Calculated properties

* ordered InCl0.5I0.5 (space group Amm2, orthorhombic), +0.75% uniaxial strain along [010]: DFT-LDA volume 30.5 Å³ per atom